Calculated properties

outward H diffusion at the mixed Mo/Si-terminated (110) surface of tetragonal MoSi2 (9.3 H/nm² adlayer (5/cell), weakest-bound atom, 2.15–4.3 Å deep → subsurface ≤ 2.15 Å deep, most stable site of each range, rest on the surface) was studied in RPBE on rescaled rev-vdW-DF2 geometries (remark: not checked against measurements), where its overall ΔE‡ (no ZPE correction) equals 0.43 eV.
An O atom (in CO; bonded to C) of reacted Mo(CO)6 (split into C5MoO5 (on N and Si) and CO (on N and Si)) on bare (0001) β-Si3N4 (areal coverage of 0.67 per square nanometer) was studied in HSE06 ΔSCF on r2SCAN+rVV10 geometries (remark: its lab check passed, but had no case like this; the surface is metastable, as it has a lower form; other products may be lower; less sure, as electrons probably drifted into a level that the hole pulls down), where its O 1s BE (vs. E_vac of the adsorbate-free surface, one-point calibration to experiment) equals 536.71 eV.
Substitutional silicon on the aluminum site neighboring substitutional titanium on the aluminum site (Si_Al–Ti_Al) in wurtzite aluminum nitride (charge 0, spin 1, about C1 symmetry, nucleus: Al with 4 N at 1.83 to 1.97 Å, 3.14 Å from the atom with the most spin) was studied in HSE06 (remark: the isotropic part lacks core polarization), where its isotropic hyperfine parameter a for ²⁷Al equals 7.42 MHz and its axial part b of the aluminum-27 hyperfine interaction (A∥ = A_iso + 2b) equals 0.66 MHz.
Within harmonic transition-state theory on RPBE//rev-vdW-DF2, the reaction Rh(CH2CHCHCH2)(Cp)* → Rh(CH2CHCHCH2)* + (Cp)* on Rh(100) (remark: an adsorbate's ring lies on the surface, and has nearly left its metal; it probably has a faster way to split) is found to have a log10 of the forward rate coefficient in s⁻¹ at 200 °C of 7.3, a log10 of the forward rate coefficient in s⁻¹ at 300 °C of 8.3 and a log10 of the forward rate coefficient in s⁻¹ at 400 °C of 9.0.
Within DD-PBE0 on HSE06 geometries, Pd on Zr's site in monoclinic ZrO2 (space group P21/c) (charge +1, spin 1/2, about C1 symmetry, nucleus: Pd with 6 O at 1.94 to 2.11 Å, part of the defect, 2.0 Å from the atom with the most spin) (remark: a lower, rearranged state exists) is found to have a site spin magnetisation (Voronoi-cell integration) of 0.064 electrons.
The reaction O-GaEt2* + H2O2 → O-GaEt(OOH)* + C2H6 (co-reactant's ligand exchange; following O-H* + GaEt3 → O-GaEt2* + C2H6; the grafted Ga is bonded to one O and one OH of the surface) on (101) surface of α-cristobalite SiO2 with 4.9 Q³ silanols per nm² (periodic cell with a 1.63 nm² cross section) was studied in HSE06-D3(BJ)//r2SCAN+rVV10 (remark: not checked against measurements; includes a rearrangement of the surface), where its initial-state adsorption energy ΔE_ads (negative if energetically favourable) equals -0.79 eV.
Within HSE06, interstitial O near the interfaces of Hf0.5Zr0.5O2 over SiO2 on Si(001) (1.9 Å into the amorphous Hf0.5Zr0.5O2 from interface 3, the second interface of SiO2 with Hf0.5Zr0.5O2, bonded to 1 Hf + 1 O + 1 Zr at charge 0, bonded to 1 Hf + 1 Zr at charge -2) (remark: one site in one model; shallow levels aren't counted; includes a wider rearrangement of the stack; the defect moves or rebonds away from this site; its depth differs with its charge) is found to have a thermodynamically stable charge state across the entire band gap of Si of -2 e.
Migration of the Pd_Pt–V_Pt pair in fcc platinum (path: the lowest for long-range travel) was studied in PBEsol (remark: a rival form or path lies close; this method missed its lab check), where its diffusion barrier at -1.5% volume change under isotropic (hydrostatic) strain equals 1.436 eV, its diffusion barrier at +1.5% volume change under isotropic (hydrostatic) strain equals 1.289 eV, its E_m at -2% biaxial (111) in-plane strain, most favourable orientation equals 1.337 eV, its E_m at +2% biaxial (111) in-plane strain, most favourable orientation equals 1.236 eV, its minimum hopping barrier among orientations at ε = -1% under uniaxial stress σ ∥ [100] equals 1.313 eV and its minimum hopping barrier among orientations at ε = +1% under uniaxial stress σ ∥ [100] equals 1.256 eV.
gaseous WCp(CO)2(NO) (name: dicarbonyl(cyclopentadienyl)(nitrosyl)tungsten) was studied in G0W0@ωB97X-D3(BJ)//ωB97X-D3(BJ) (remark: not checked against measurements), where its binding energy of the occupied level numbered 19 from the HOMO, degenerate sets counted once equals 23.4 eV, its binding energy of the occupied level numbered 20 from the HOMO, degenerate sets counted once equals 27.8 eV, its binding energy of the occupied level numbered 21 from the HOMO, degenerate sets counted once equals 34.0 eV and its binding energy of the occupied level numbered 22 from the HOMO, degenerate sets counted once equals 34.7 eV.
Within r²SCAN, dissolved In in MoP (space group P-6m2) (rich limits set by the pure elements or spontaneous vacancies, ignoring other compounds) (remark: this method missed its lab check) is found to have a Q (V_P mechanism, equilibrium, Mo-rich, from the most stable site) of 3.65 eV and a P-rich equilibrium activation enthalpy of diffusion via V_P, with its most stable site as the zero of energy of 5.93 eV.
Within PBEsol, the band of the symmetric C-H stretch of CH3 bonded to Al (one mode per cell) at the reacting site before the step O-AlMe(OiPr)* + H2O → O-Al(OH)(OiPr)* + CH4 (earlier: AlMe2(OiPr) monomer binds at O-H and loses Me as CH4) on a-InGaZnO4 with 6.9 surface OH sites per nm² (lateral cell size 1.2 nm²) (remark: one small patch, and a learned potential made the glass) is found to have an average interatomic distance in the bonds that stretch of 1.104 Å.
Within BEEF-vdW on rescaled rev-vdW-DF2 geometries, the Rh_Zr defect 1.1 Å beneath the Si-terminated (021) surface of ZrSi2 (lattice constants c < a < b) (remark: the same calculation in rev-vdW-DF2 missed its lab check on pure metals) is found to have a Rh_Zr defect formation energy with chemical potentials from solid Rh and solid Zr of 0.95 eV and an energy of segregation from the corresponding site 4.6 Å deep to this site (negative if favorable) of -1.41 eV.
iron (Fe) (space group Im-3m, No. 229) (under (110)[001] shear, all other stress components relaxed) was studied in PBEsol, where its d(Fe–Fe) (most elongated Fe–Fe bond, shear strain γ = 0%) equals 2.415 Å, its d(Fe–Fe) (most elongated Fe–Fe bond, shear strain γ = 1.4%) equals 2.431 Å, its d(Fe–Fe) (most elongated Fe–Fe bond, shear strain γ = 3.5%) equals 2.459 Å, its d(Fe–Fe) (most elongated Fe–Fe bond, shear strain γ = 7%) equals 2.510 Å, its d(Fe–Fe) (most elongated Fe–Fe bond, shear strain γ = 10.5%) equals 2.569 Å and its d(Fe–Fe) (most elongated Fe–Fe bond, shear strain γ = 14%) equals 2.629 Å.
Within r2SCAN with HSE06 band edges + a polaron self-interaction correction, substitutional bismuth on the phosphorus site (Bi_P) in zinc blende aluminum phosphide is found to have a zero-phonon line (ZPL) for electron capture at q = +1 of 1.84 eV, a Franck–Condon shift for electron capture at charge +1 of 0.29 eV, an average phonon energy for electron capture in charge state +1 of 43 meV, a lower bound on the HR factor for electron capture at charge +1 of 6.7, a classical ΔE_b for nonradiative electron capture at charge +1 of 2.09 eV and a PL band width W(300 K) for electron capture by the +1 state of 0.32 eV.
an O vacancy near the interface of ZrO2/SiO2 on Si(001) (0.1 Å into the amorphous SiO2 from interface 3, the second interface of SiO2 with ZrO2, at a site bonded to 3 Zr, Fermi level at the VBM of Si, against O2 molecules) was studied in HSE06 (remark: one site in one model; not checked against measurements), where its formation energy (q = +1) equals 5.29 eV and its formation energy (q = 0) equals 5.72 eV.
GaP (F-43m) with Sc on 3.12% of the Ga sites (7.7×10²⁰ cm⁻³) (periodic array of neutral dopants, at the undoped r2SCAN lattice, site symmetry -43m) was studied in r²SCAN (remark: not checked against measurements), where its average distance from Sc to its nearest neighbors equals 2.509 Å, its distance of Sc from the ideal lattice position equals 0.00 Å and its mean radius R_1 of the replaced atom's first coordination shell in the dopant-free host equals 2.361 Å.
The silicon interstitial (Si_i) in MgZn7Se8 (space group F-43m, No. 216) (alloy with ordered site occupancies) was studied in DD-RSH-CAM (remark: the guest may have taken a host atom's site), where its d_NN(Si–Se) at q = +4 equals 2.27 Å.
An O atom (bonded to 3 In; 3.46 Å from the defect) at interstitial H (charge +1; as a hydroxyl; nearest metals In at 2.6 Å, In at 2.8 Å, In at 2.9 Å, In at 2.9 Å and In at 3.1 Å) in a-In-Zn-O (cation ratio In:Zn = 5:1) was studied in LAK on r2SCAN geometries (remark: such values missed their lab check; a learned potential made the glass), where its nuclear quadrupole coupling constant C_Q of ¹⁷O equals 4.72 MHz.
Substitutional fluorine on the tellurium site neighboring a cadmium vacancy (F_Te–V_Cd) in zinc blende cadmium telluride (space group F-43m, No. 216) (charge +1, Cs symmetry, local vibrational mode: the 2nd highest of 2 found about its light atoms) was studied in r²SCAN (remark: the structure may be metastable in r2SCAN), where its fraction of the mode's kinetic energy localized on the defect's F atom equals 0.66, its greater of the fractional contributions to the mode kinetic energy from the 2 Cd neighbours 2.19 Å away from the F of the defect equals 0.17, its lower of the kinetic energy distribution (KED) fractions for the 2 cadmium atoms 2.19 Å from the defect's fluorine equals 0.17 and its vibration angle of the defect's F atom from a ⟨100⟩ direction equals 2 °.
Within RPBE, Mn diffusion in bulk hcp Ru (remark: the same calculation in r2SCAN missed its lab check) is found to have a migration energy of the Mn–vacancy pair on Ru sites of 1.98 eV.
An ordered monolayer of the thiol C6HF5S (R-SH → RS* + ½ H2, R = pentafluorophenyl) on bare Ta(110) (3.26 molecules per nm², 2 per cell) was studied in BEEF-vdW on rev-vdW-DF2 geometries (remark: this kind of calculation missed its lab check; such changes were mostly too negative; a ring has leant over, and binds through its carbons), where its change in work function after coating (Δφ) equals 0.63 eV.
Within ωB97X-D3(BJ), the reactant complex of the gas-phase abstraction Pt(MeCp)(CH3)3 + O → Pt(cyclo[C(CH2)CHCHCHCH])(CH3)3 + OH (in the S = 1 spin state) is found to have an entropy relative to the separated reactants at 298 K and 1 bar of -116.4 J/(mol K), a Pt–O bond length (additional bond between the reactants) of 1.98 Å, a Pt–O Mayer BO (additional inter-reactant bond) of 0.74, a Hirshfeld charge of the first reactant fragment of 0.35 e and a net spin population on the first reactant fragment of 1.06.
one adsorbed Sb atom on the bare (100) surface of MgO (unreacted with the surface) was studied in rev-vdW-DF2 (remark: the same calculation in r2SCAN+rVV10 missed its lab check), where its energy gain on adsorption of an isolated atom, E(slab) + E(free atom) − E(adatom/slab) equals 0.70 eV.
Within r2SCAN on r2SCAN+rVV10 geometries, adsorbed atomic Cl on bare Cu(100) slab (areal coverage of 0.99 per square nanometer) is found to have a surface work function in the presence of the adsorbate of 4.66 eV.
AlH3(N(CH3)3) adsorbed on Al-terminated θ-CuAl2(001) precovered with 3.3 (Cp) per nm² (1.83 nm² cell) was studied in rev-vdW-DF2 (remark: this method missed its lab check on clean surfaces; the surface itself rearranges; an adsorbed state may be short-lived; the search may have missed a lower arrangement of the layer), where its E_ads (negative if bound) equals -0.92 eV.
Substitutional indium on the gallium site neighboring substitutional oxygen on the nitrogen site (In_Ga–O_N) in hexagonal gallium nitride (charge +1, atom: O with 3 Ga at 2.00 to 2.02 Å and 1 In at 2.17 Å, part of the defect) was studied in HSE06 ΔSCF on r2SCAN geometries (remark: such values missed their lab check), where its O 1s core-level shift with respect to O_N in the +1 charge state equals -0.07 eV.
Bismuth diffusing by the vacancy mechanism in Mo3Al (space group Pm-3n, No. 223) (substitutional on the Mo site, paired with V_Mo) was studied in r²SCAN, where its magnetic moment of Bi at the transition state equals 0 μB, its saddle-point relaxation volume equals 9.6 Å^3, its minimum Bi-Mo distance at the transition state equals 2.62 Å and its minimum Bi-Al distance at the transition state equals 3.11 Å.
Within r2SCAN ΔSCF on r2SCAN+rVV10 geometries, an O atom (bonded to C, and to Zn of the surface) of intact adsorbed acetic acid on bare zinc-blende ZnS(110) (areal coverage of 0.82 per square nanometer) (remark: not checked against measurements) is found to have an O 1s BE shift (reference: O attached to C in AcOH vapor) of -0.11 eV, an initial-state contribution to the O 1s core-level shift relative to O bonded to C in gas-phase AcOH of 1.71 eV and a final-state term of ΔBE(O 1s) vs. gas-phase AcOH (reference O bonded to C) of -1.82 eV.
Within DD-PBE0 on HSE06 geometries, substitutional iridium on the silicon site (Ir_Si) in zinc blende SiGe (an ordered alloy, charge 0, spin 1/2, about C3v symmetry, nucleus: Ir with 4 Ge at 2.38 to 2.39 Å, part of the defect and with the most spin) is found to have a site spin magnetisation (Voronoi-cell integration) of 0.268 electrons.
aqueous Si-O scission with H3PO4 as the etching species (Si(OH)F2-OSiH3 cluster for SiO2) (no further explicit waters, etchant at 1 mol/L, associative path) was studied in ωB97M-V/C-PCM//B3LYP-D4 (remark: this method missed its lab check; the change with temperature is unreliable), where its log10 k (Eyring, per bond, k in s⁻¹, 80 °C, 1 M etchant) equals 3.5 and its log10 k (Eyring, per bond, k in s⁻¹, 160 °C, 1 M etchant) equals 3.6.
Within PBEsol on r2SCAN geometries, amorphous TaC with one Ta atom replaced by Hf (mean of the per-site values) (remark: not checked against measurements; a learned potential made the glass) is found to have a substitutional defect formation energy (bulk Hf and bulk Ta reservoirs) of -0.56 eV.
An O atom (bonded to Ru) of intact adsorbed RuO4 on bare GaAs(110) surface (areal coverage of 0.74 per square nanometer) was studied in r2SCAN ΔSCF on r2SCAN+rVV10 geometries (remark: its lab check passed, but had no case like this; partly dissociated, with a bond stretched by over 18%; a bond of the surface opens; less sure, as electrons probably drifted into a level that the hole pulls down), where its O 1s BE (vs. E_vac of the adsorbate-free surface, one-point calibration to experiment) equals 535.49 eV.